First-principles data

Within rev-vdW-DF2, solid Hf2(C5H12N3)6Cl2 (C5H12N3 has SMILES CN(C)C(=[N-])N(C)C) (molecular crystal, space group P-1, Z = 1 in the primitive cell) is found to have an average Hf-Cl bond distance of 2.536 Å, an average Hf-N bond distance of 2.080 Å, a mean bridged Hf-Hf distance of 3.359 Å, a shortest intermolecular chlorine–hydrogen contact distance of 2.61 Å, a shortest intermolecular nitrogen–hydrogen contact distance of 2.67 Å and a smallest intermolecular H–H separation of 2.24 Å.